With r²SCAN, we obtain for SrOs₂P₂ (I4/mmm) a states at the Fermi level of 0.35 per eV per atom.